r²SCAN on HSE06 geometries predicts that the Sc(Ga)–N(i) center in wurtzite GaN (charge 0, spin 1/2, about C1 symmetry, nucleus: Ga with 4 N at 1.84 to 1.93 Å, 1.84 Å from the atom with the most spin) has a ⁶⁹Ga quadrupole coupling constant of 10.4 MHz and a net spin within the atom's Voronoi cell of -0.002 electrons.

DD-PBE0 on HSE06 geometries gives Li on Ga's site in beta-Ga2O3 (C2/m) (charge +1, spin 3/2, on the Ga site with 4 O at a mean 1.84 Å, about Cs symmetry, nucleus: Ga with 4 O at 1.82 to 1.89 Å, 3.54 Å from the atom with the most spin, mean of 2 alike) (remark: the ground state is unsure; the sign means little, as η is near 1) a ⁶⁹Ga quadrupole coupling constant of -24.0 MHz.

r²SCAN on HSE06 geometries predicts that the Ga(Ge)–Si(Ge) center in rutile GeO2 (No. 136) (charge +1, spin 1, about Cs symmetry, nucleus: Ga with 6 O at 1.87 to 2.10 Å, part of the defect, 2.1 Å from the atom with the most spin) has a ⁶⁹Ga quadrupole coupling constant of 23.0 MHz and a net spin within the atom's Voronoi cell of -0.011 electrons.

r²SCAN on HSE06 geometries gives the Ga(Si)–Ga(Si) center in 4H-SiC (4H polytype, charge -1, spin 1/2, on the hexagonal site of Si and the hexagonal site of Si, about Cs symmetry, nucleus: Ga with 4 C at 1.98 to 2.03 Å, part of the defect, 2.01 Å from the atom with the most spin, mean of 2 alike) a ⁶⁹Ga quadrupole coupling constant of 24.3 MHz and a net spin within the atom's Voronoi cell of 0.025 electrons.

HSE06 hybrid DFT gives the Ga(Al)–Zn(Al) center in wurtzite AlN (charge +1, spin 1, about Cs symmetry, nucleus: Ga with 4 N at 1.92 to 1.98 Å, part of the defect, 4.93 Å from the atom with the most spin) a ⁶⁹Ga quadrupole coupling constant of 20.6 MHz, an electric field gradient asymmetry parameter of 0.00, a net spin within the atom's Voronoi cell of -0.002 electrons, a s-projected spin magnetization within the atom's PAW sphere of -0.005 electrons, a site-projected net spin of p character (PAW sphere) of -0.004 electrons and an integrated d spin density inside the atomic PAW sphere of 0.009 electrons.